[HSE06] Al4AsSb3 [Pmm2]: electron effective mass m* = 0.22 m₀